DFT results

## alpha-manganese dioxide
Boltzmann equation in r²SCAN+U results
share of the lattice thermal conductivity that is tunnelling between modes at 300 K by the Boltzmann equation in r2SCAN+U: 0.37 %
mean width of the phonons, as a share of their frequency, at 300 K by the Boltzmann equation in r2SCAN+U: 0.43 %

## α-copper(II) orthovanadate (space group P1̄, #2)
Boltzmann equation in r²SCAN+U results
share of the lattice thermal conductivity that is tunnelling between modes at 300 K by the Boltzmann equation in r2SCAN+U: 16.00 %
mean width of the phonons, as a share of their frequency, at 300 K by the Boltzmann equation in r2SCAN+U: 4.10 %

## Mn2FeTaO6 (space group R3)
Boltzmann equation in r²SCAN+U results
share of the lattice thermal conductivity that is tunnelling between modes at 300 K by the Boltzmann equation in r2SCAN+U: 7.50 %
mean width of the phonons, as a share of their frequency, in r2SCAN+U at 300 K: 2.8 %

## copper molybdenum oxide (Cu₄Mo₅O₁₇) (space group P1̄, #2)
Boltzmann equation in r²SCAN+U results
share of the lattice thermal conductivity that is tunnelling between modes at 300 K by the Boltzmann equation in r2SCAN+U: 41.00 %
mean width of the phonons, as a share of their frequency, in r2SCAN+U at 300 K: 5.5 %

## As₂BaNi₂O₈ (space group R3̄, #148)
Boltzmann equation in r²SCAN+U results
share of the lattice thermal conductivity that is tunnelling between modes at 300 K by the Boltzmann equation in r2SCAN+U: 7.78 %
mean width of the phonons, as a share of their frequency, in r2SCAN+U at 300 K: 2.1 %

## As₂CoO₆ (space group P3̄1m, #162)
Boltzmann equation in r²SCAN+U results
share of the lattice thermal conductivity that is tunnelling between modes at 300 K by the Boltzmann equation in r2SCAN+U: 1.24 %
mean width of the phonons, as a share of their frequency, at 300 K by the Boltzmann equation in r2SCAN+U: 0.87 %

## copper vanadium oxide (Cu₅V₂O₁₀) (space group P1̄, #2)
Boltzmann equation in r²SCAN+U results
share of the lattice thermal conductivity that is tunnelling between modes at 300 K by the Boltzmann equation in r2SCAN+U: 22.00 %
mean width of the phonons, as a share of their frequency, at 300 K by the Boltzmann equation in r2SCAN+U: 4.50 %

## gadolinium titanium oxide (Gd₂TiO₅) (space group Pnma, #62)
Boltzmann equation in r²SCAN+U results
share of the lattice thermal conductivity that is tunnelling between modes at 300 K by the Boltzmann equation in r2SCAN+U: 7.79 %
mean width of the phonons, as a share of their frequency, at 300 K by the Boltzmann equation in r2SCAN+U: 2.15 %

## rubidium copper oxide (RbCuO₂) (space group Cmcm, #63)
Boltzmann equation in r²SCAN+U results
share of the lattice thermal conductivity that is tunnelling between modes at 300 K by the Boltzmann equation in r2SCAN+U: 4.20 %
ratio of the best direction's lattice thermal conductivity to the worst's at 300 K by the Boltzmann equation in r2SCAN+U: 7.81
lattice thermal conductivity in its worst direction at 300 K by the Boltzmann equation in r2SCAN+U: 1.60 W/(m K)
mean width of the phonons, as a share of their frequency, at 300 K by the Boltzmann equation in r2SCAN+U: 3.16 %
mean lattice thermal conductivity at 300 K by the Boltzmann equation in r2SCAN+U: 5.44 W/(m K)

## CrCuO₆Sb (space group P4₂nm, #102)
Boltzmann equation in r²SCAN+U results
share of the lattice thermal conductivity that is tunnelling between modes at 300 K by the Boltzmann equation in r2SCAN+U: 2.92 %
mean width of the phonons, as a share of their frequency, at 300 K by the Boltzmann equation in r2SCAN+U: 1.26 %

## Li2TiV2O6 (space group C2/m)
Boltzmann equation in r²SCAN+U results
share of the lattice thermal conductivity that is tunnelling between modes at 300 K by the Boltzmann equation in r2SCAN+U: 8.14 %
mean width of the phonons, as a share of their frequency, in r2SCAN+U at 300 K: 3.7 %

## cadmium nickel oxide (Cd₂Ni₃O₈) (space group C2/m, #12)
Boltzmann equation in r²SCAN+U results
share of the lattice thermal conductivity that is tunnelling between modes at 300 K by the Boltzmann equation in r2SCAN+U: 1.73 %
ratio of the best direction's lattice thermal conductivity to the worst's at 300 K by the Boltzmann equation in r2SCAN+U: 1.48
lattice thermal conductivity in its worst direction at 300 K by the Boltzmann equation in r2SCAN+U: 10.06 W/(m K)
mean width of the phonons, as a share of their frequency, in r2SCAN+U at 300 K: 0.9 %
mean lattice thermal conductivity in r2SCAN+U at 300 K: 12.63 W/(m K)

## Bi4MnFe3O12 (space group P1)
Boltzmann equation in r²SCAN+U results
share of the lattice thermal conductivity that is tunnelling between modes at 300 K by the Boltzmann equation in r2SCAN+U: 25.00 %
mean width of the phonons, as a share of their frequency, at 300 K by the Boltzmann equation in r2SCAN+U: 4.90 %

## CuB4O7 (space group Cmcm)
Boltzmann equation in r²SCAN+U results
share of the lattice thermal conductivity that is tunnelling between modes at 300 K by the Boltzmann equation in r2SCAN+U: 1.87 %
mean width of the phonons, as a share of their frequency, in r2SCAN+U at 300 K: 0.6 %

## lead manganese oxide (PbMn₂O₆) (space group P3̄1m, #162)
Boltzmann equation in r²SCAN+U results
share of the lattice thermal conductivity that is tunnelling between modes at 300 K by the Boltzmann equation in r2SCAN+U: 1.00 %
mean width of the phonons, as a share of their frequency, in r2SCAN+U at 300 K: 0.8 %

## nickel tin fluoride (NiSnF₄) (space group P1̄, #2)
Boltzmann equation in r²SCAN+U results
share of the lattice thermal conductivity that is tunnelling between modes at 300 K by the Boltzmann equation in r2SCAN+U: 34.75 %
mean width of the phonons, as a share of their frequency, in r2SCAN+U at 300 K: 7.1 %